compound, symmetry, method, result
copper manganese titanium oxide CuMn₂TiO₆, No. 2, r2SCAN, formation energy -2.1 eV per atom
lithium silver nickel fluoride Li₂Ag₃Ni₂F₁₀, No. 139, r2SCAN+U, formation energy -2.0 eV per atom
thallium hexafluorogermanate (Tl₂GeF₆), No. 225, r2SCAN+rVV10, bulk elastic modulus 28 GPa
lithium iron fluoride LiFeF₃, No. 70, r2SCAN+U, cell volume per atom 11 Å^3/atom
KZnBe3F9, P-6c2, r2SCAN0, net spin moment 0.0 μB/atom
IrAsSe, P213, PBE, formation energy -0.5 eV per atom
AcON₃, No. 129, r2SCANh, calculated bandgap energy 5.4 eV
perovskite potassium magnesium fluoride, -, r2SCAN0, net spin moment 0.0 μB/atom
Y2Cu2SeS3, P-1, HSE06, calculated direct gap Eg^dir 1.95 eV
Ta-Ru compound TaRu, No. 10, PBE, formation energy -0.3 eV per atom
Pt₄K₂Ge₂F, No. 166, r2SCAN, calculated density 9.31 g/cm^3; ΔE vs. competing phases 25 meV/atom; E_coh 4.65 eV per atom; DOS(EF) 0.28 per eV per atom
K3BaRhO5, P1, r2SCAN, cell volume per atom 17 Å^3/atom
scandium oxybromide (ScOBr), No. 59, r2SCAN+rVV10, formation energy -3.1 eV per atom
MgCl₂·H₂O, No. 4, HSE06, calculated direct gap Eg^dir 6.77 eV
actinium titanium oxide Ac₂Ti₃O₉, No. 65, r2SCAN, cell volume per atom 13 Å^3/atom
barium magnesium tin sulfide BaMgSn₂S₆, No. 1, r2SCAN+rVV10, cell volume per atom 26 Å^3/atom